Simulation summary

| Formula | Symmetry | Case | Method | Remark | Highest optical phonon frequency at Γ [1/cm] |
|---|---|---|---|---|---|
| In₄AlPSb₄ | R3m | - | r2SCAN | without LO-TO splitting | 330 |
| Au₄CuSi | Cmmm | - | PBEsol | without LO-TO splitting | 226 |
| V₂WMo | Fm-3m | at the lattice parameters of Ta₂WMo | r2SCAN | without LO-TO splitting | 218 |
| Li2TlAsO4 | I-42m | - | MACE-MPA-0 (machine-learned potential) | without LO-TO splitting | 749 |
| InAl₂P₂N | Imm2 | - | PBEsol | without LO-TO splitting | 710 |
| ScPtPdIn | F-43m | - | HSE12 | without LO-TO splitting | 220 |
| SrSbH | R3m | - | PBEsol+D3 | without LO-TO splitting | 1603 |
| CaAgI₂Br | C2 | - | PBEsol | without LO-TO splitting | 187 |
| Y₆BiO₁₂ | R-3 | -2.4% uniaxial deformation along [0001], cell otherwise fixed | MACE-MPA-0 (machine-learned potential) | without LO-TO splitting | 627 |
| Mg2SiGeP4 | I-4 | - | PET-OMat-S (machine-learned potential) | without LO-TO splitting | 450 |
| Ti₃NbGa₂N₂ | P3m1 | - | PBEsol | without LO-TO splitting | 607 |
| FePtNi | I4mm | biaxially strained by +1.6% in the (110) plane | PET-OMat-S (machine-learned potential) | without LO-TO splitting | 256 |